An N atom (in Cl2H3HfN2; bonded to 2 H, N and Hf) of the adsorbed product of the step N-HfCl3* + N2H4 → N-HfCl2(NHNH2)* + HCl (earlier: HfCl4 binds at N-H and loses Cl as HCl) on β-Si3N4(0001) (6.0 NH2/nm², 6.0 NH/nm²) (adsorbed at an areal density of 0.67/nm²) was studied in r2SCAN ΔSCF on r2SCAN+rVV10 geometries (remark: its lab check passed, but had no case like this; the product may have lower forms), where its core-level N 1s binding energy (from the vacuum level of the adsorbate-free surface, calibrated to one measured line) equals 404.19 eV, its core-level N 1s binding-energy shift (relative to the substrate's own line) equals 3.77 eV, its initial-state part of the N 1s shift (relative to the substrate's own line) equals 2.76 eV and its final-state (screening) part of the N 1s shift (relative to the substrate's own line) equals 1.01 eV.